DFT results

MoO2Cl2 adsorbed on W(110), with half a layer of O in threefold hollows (2×1), coverage 0.88 per nm², reacted: split into MoO2Cl (on W) and Cl (on W), 1 Mo-Cl bond opened by r2SCAN+rVV10 (remark: not checked against measurements; other products may be lower) -> reactive chemisorption energy, gas-phase reference (negative = exothermic) -2.81 eV
Mo(NtBu)2(NMe2)2 adsorbed on bare Mo(110), coverage 0.65 per nm², reacted: split into MoC10H24N3 (on Mo) and C2H6N (on Mo), 1 Mo-N bond opened by vdW-DF2 (remark: the same calculation in r2SCAN+rVV10 missed its lab check; other products may be lower) -> reactive chemisorption energy, gas-phase reference (negative = exothermic) -3.43 eV
HfCl4 on fluorinated α-Al2O3(1-102) (8.2 terminal and 8.2 bridging F per nm²), coverage 0.82 per nm², reacted: split into HfCl3 (on F) and Cl (on Al), 1 Hf-Cl bond opened by rev-vdW-DF2//r2SCAN+rVV10 (remark: not checked against measurements; the surface is metastable, as it has a lower form; other products may be lower) -> reactive chemisorption energy, gas-phase reference (negative = exothermic) -1.77 eV
HF on hydroxylated bixbyite Y2O3(111) with 3.1 bridging OH per nm², coverage 0.52 per nm², reacted: split into F (on Y) and H (on O), 1 F-H bond opened by r2SCAN+rVV10 (remark: not checked against measurements; other products may be lower) -> reactive chemisorption energy, gas-phase reference (negative = exothermic) -2.37 eV
SiMe2Cl2 adsorbed on bare Rh(111), coverage 1.01 per nm², reacted: split into SiC2H6Cl (on Rh) and Cl (on Rh), 1 Si-Cl bond opened by vdW-DF2 (remark: the same calculation in r2SCAN+rVV10 missed its lab check; other products may be lower) -> reactive chemisorption energy, gas-phase reference (negative = exothermic) -1.17 eV
hexafluoroacetylacetone (enol) adsorbed on α-cristobalite SiO2(101) with 2.4 OSiMe3 and 2.4 OH per nm², coverage 0.61 per nm², reacted: C6H5O2F6 (with CH3 from the surface, on Si), 1 O-H bond opened and 1 O-H bond formed by HSE06-D3//r2SCAN+rVV10 (remark: not checked against measurements; one of several forms of this termination; other products may be lower) -> reactive chemisorption energy, gas-phase reference (negative = exothermic) -1.62 eV
SiHCl3 on clean Si0.5Ge0.5(100)-p(2×2) with buckled dimers, coverage 0.82 per nm², reacted: split into SiHCl2 (on Ge) and Cl (on Si), 1 Si-Cl bond opened by ωB97M-V//r2SCAN+rVV10 (remark: the same calculation in r2SCAN+rVV10 missed its lab check; one random arrangement of the alloy; other products may be lower) -> reactive chemisorption energy, gas-phase reference (negative = exothermic) -2.33 eV
Cl2 adsorbed on bare Ti(0001), coverage 0.84 per nm², reacted: split into 2 × Cl (on Ti), 1 Cl-Cl bond opened by vdW-DF2 (remark: the same calculation in r2SCAN+rVV10 missed its lab check) -> reactive chemisorption energy, gas-phase reference (negative = exothermic) -7.19 eV
MoF6 adsorbed on bare rutile TiO2(110), coverage 0.87 per nm², reacted: split into MoOF4 (with O from the surface, on O and Ti) and 2 × F (on Ti), 2 Mo-F bonds opened by r2SCAN+rVV10 (remark: not checked against measurements; depends on the slab's thickness; other products may be lower) -> reactive chemisorption energy, gas-phase reference (negative = exothermic) -2.45 eV
3-hexyne adsorbed on Si(100)-(2×1), with one H on each dimer atom, coverage 0.85 per nm², reacted: 2 of its C on 1 Si, inserted into a surface bond, and in the surface 1 Si-Si bond opened by HSE06-D3//r2SCAN+rVV10 (remark: not checked against measurements; other products may be lower) -> reactive chemisorption energy, gas-phase reference (negative = exothermic) -1.97 eV
Hf(NMe2)4 adsorbed on β-Si3N4(0001) with 6.0 OH and 6.0 NH per nm², coverage 0.67 per nm², reacted: HfC8H25N4 (with H from the surface, on O) by RPBE-D3//r2SCAN+rVV10 (remark: not checked against measurements; the surface is metastable, as it has a lower form; other products may be lower) -> reactive chemisorption energy, gas-phase reference (negative = exothermic) -1.88 eV
ZrCl4 adsorbed on bare bixbyite In2O3(111), coverage 0.56 per nm², reacted: split into ZrCl3 (on In and O) and Cl (on In), 1 Zr-Cl bond opened by r2SCAN+rVV10 (remark: not checked against measurements; other products may be lower) -> reactive chemisorption energy, gas-phase reference (negative = exothermic) -3.57 eV